crystal; space group; theory; remark; top optical phonon [cm⁻¹]
CSbO3; R-3m; r2SCAN+D3(BJ)-ATM; without LO-TO splitting; 1506